First-principles data

Task: estimate the HSE result for ordered Mo1.5W1.5Si in R32.
Answer: heat of formation -0.20 eV per atom

Task: estimate the GGA-PBEsol result for ZnSnCSe in I212121.
Answer: heat of formation 0.28 eV per atom

Q: What does PET-OMat-S (machine-learned potential) give for AlBSb2 in I-42d?
A: The heat of formation is 0.36 eV per atom.

Q: What does N12 give for a 2D slab of V2O5 in P21/c (1 layer) (remark: doubtful: it includes the strain energy of another functional's geometry)?
A: The heat of formation is -2.17 eV per atom.

Q: What does PET-OMat-S+D3(BJ) (machine-learned potential) give for InGaS2Se in Cm?
A: The heat of formation is -0.63 eV per atom.

Q: What does GGA-PBEsol give for Ca4In2Ga2PN3 in I4mm?
A: The heat of formation is -0.66 eV per atom.

Task: estimate the r²SCAN result for Au3AgSn3 in R-3.
Answer: heat of formation -0.06 eV per atom

Q: What does PET-OMAD-S (machine-learned potential) give for PbTe3 in P4/nmm?
A: The heat of formation is -0.14 eV per atom.

Task: estimate the BEEF-vdW result for TaWB in P4/mbm (remark: doubtful: it includes the strain energy of another functional's geometry).
Answer: heat of formation -0.44 eV per atom

Task: estimate the r²SCAN result for ordered Sn0.5Ge0.25Si0.25O2 in P2/m.
Answer: heat of formation -2.01 eV per atom

Q: What does PET-OMat-S (machine-learned potential) give for Ti3V2N4 in C2/m?
A: The heat of formation is -1.46 eV per atom.

Q: What does GGA-PBEsol give for Sr3LaMgIn3 in R3m?
A: The heat of formation is -0.37 eV per atom.

Q: What does GGA-PBEsol give for Ca8Cu3Ni in Pm?
A: The heat of formation is -0.09 eV per atom.

Task: estimate the WC result for TaNbVN3 in P3m1.
Answer: heat of formation -1.30 eV per atom

Q: What does r²SCAN+rVV10 give for a sheet of VTaCSe2 in P3m1 (1 layer) (remark: doubtful: it includes the strain energy of another functional's geometry)?
A: The heat of formation is -0.78 eV per atom.

Task: estimate the optB86b-vdW result for Zr2TaGe6 in C222 (remark: doubtful: it includes the strain energy of another functional's geometry).
Answer: heat of formation -0.47 eV per atom